First-principles data

SiH3SiHSiH3* on iPr-DAD-precovered Si-terminated CoSi2(111) (0.7 iPr-DAD per nm²), 1.49 nm² cell, iPr-dad: 1,4-diisopropyl-1,4-diazabutadiene | optB88-vdW//rev-vdW-DF2 (remark: the same calculation in rev-vdW-DF2 missed its lab check on clean surfaces; a pose with a barely broken bond is lower; an adsorbed state may be short-lived; a bond is so stretched that an adsorbate may be little more than its pieces; the clean surface was searched harder than the layer; the clean surface's cell may differ in width) | change in adsorption energy relative to the clean surface (positive = weaker binding): 0.04 eV
COOH adsorbed on the (111) surface of rhodium precovered with 1.3 hfac per nm², 1.57 nm² cell, hfac: hexafluoroacetylacetonate | r²SCAN+rVV10//rev-vdW-DF2 (remark: the same calculation in rev-vdW-DF2 missed its lab check on clean surfaces; the slab's lower magnetic state isn't used; the clean surface's cell may differ in width) | change in adsorption energy relative to the clean surface (positive = weaker binding): -0.21 eV
AlCl3F adsorbed on F-precovered (8.6 nm⁻²) Al-terminated Al3Ta(110), 1.4 nm² cell | rev-vdW-DF2 (remark: this method missed its lab check on clean surfaces; the surface itself rearranges; an adsorbed state may be short-lived; it binds differently on the clean surface) | change in adsorption energy relative to the clean surface (positive = weaker binding): 0.60 eV
MoCp2Cl2 adsorbed on Mo(110) precovered with 11.4 O per nm², 1.75 nm² cell | optB88-vdW//rev-vdW-DF2 (remark: the same calculation in rev-vdW-DF2 missed its lab check on clean surfaces; an adsorbed state may be short-lived; it may split as it lands; the layer has a lower arrangement that the search missed; it binds differently on the clean surface) | change in adsorption energy relative to the clean surface (positive = weaker binding): 0.24 eV